Calculated properties

Calculations on a Cl atom (bonded to Zr; one of 3 alike) of intact adsorbed ZrCl4 on pristine p(2×2)-reconstructed Ge(100) with buckled dimers (θ = 0.78 nm⁻²) with r²SCAN+rVV10 yield a Cl-Zr bond distance of 2.41 Å and a height above the topmost non-hydrogen atom of the adsorbate-free surface of 1.0 Å.